rhombohedral MgCoO3 (space group R-3, No. 148), (0001) surface, film thickness 18.0 Å | DFT-r2SCAN | average nearest-neighbour interatomic distance 1.880 Å | slab thickness between the outermost nuclei 15.74 Å | shortest nearest-neighbor distance 1.792 Å
orthorhombic Pb2SnSe3 (space group Cmmm, No. 65), (100) surface, film thickness 9.1 Å | DFT-r2SCAN | average nearest-neighbour interatomic distance 2.965 Å | slab thickness between the outermost nuclei 6.054 Å | shortest nearest-neighbor distance 2.894 Å
Cs2MnBr6, (111) film, about 12 Å thick (on the ordered crystal's own axes), with K for the outermost Cs | DFT-PBEsol | average nearest-neighbour interatomic distance 2.676 Å | thickness between the outermost atoms 8.895 Å | shortest interatomic distance between a substituted site and the remainder of the film 3.350 Å
rhombohedral CdAl4Sb4S (space group R3m, No. 160), (11-20) surface, film thickness 4.3 Å | DFT-HSE06 | average nearest-neighbour interatomic distance 2.520 Å | slab thickness between the outermost nuclei 2.851 Å | shortest nearest-neighbor distance 2.210 Å
orthorhombic Mg4La2NiAu (space group Amm2, No. 38), (010) surface, film thickness 11.0 Å | DFT-r2SCAN | average nearest-neighbour interatomic distance 2.732 Å | slab thickness between the outermost nuclei 8.927 Å | shortest nearest-neighbor distance 2.419 Å
cubic EuTl3 (space group Pm-3m, No. 221), (111) surface, film thickness 8.2 Å | DFT-PBEsol | average nearest-neighbour interatomic distance 3.318 Å | slab thickness between the outermost nuclei 5.543 Å | shortest nearest-neighbor distance 3.271 Å
orthorhombic Mn2Co3Al (space group Cmmm, No. 65), (100) surface, film thickness 7.9 Å | DFT-r2SCAN | average nearest-neighbour interatomic distance 2.434 Å | slab thickness between the outermost nuclei 6.299 Å | shortest nearest-neighbor distance 2.416 Å
orthorhombic CsI2Br (space group Pnma, No. 62), (001) surface, film thickness 14.5 Å | DFT-r2SCAN | average nearest-neighbour interatomic distance 3.047 Å | slab thickness between the outermost nuclei 14.68 Å | shortest nearest-neighbor distance 2.790 Å
rhombohedral MgSnGe2O6 (space group R3, No. 146), ultrathin sheet, 3-layer slab | r²SCAN+rVV10 | average nearest-neighbour interatomic distance 1.915 Å | thickness between the outermost atoms 16.61 Å | avg. interlayer spacing 6.526 Å
rhombohedral SrAg2Zn (space group R-3m, No. 166), (11-20) surface, film thickness 9.1 Å | DFT-r2SCAN | average nearest-neighbour interatomic distance 2.802 Å | slab thickness between the outermost nuclei 6.773 Å | shortest nearest-neighbor distance 2.654 Å
rhombohedral Ga2Al3PAs4 (space group R3m, No. 160), (11-20) surface, film thickness 4.0 Å | DFT-HSE06 | average nearest-neighbour interatomic distance 2.364 Å | slab thickness between the outermost nuclei 2.507 Å | shortest nearest-neighbor distance 2.287 Å
rhombohedral CoO8Cl2 (space group R-3, No. 148), ultrathin sheet, 2-layer slab | r²SCAN+rVV10 | average nearest-neighbour interatomic distance 1.499 Å | thickness between the outermost atoms 13.32 Å | avg. interlayer spacing 7.031 Å